Computed values

HgMoO4 [Pmn21]; DD-r2SCANH with spin-orbit coupling; theoretical bandgap: 5.26 eV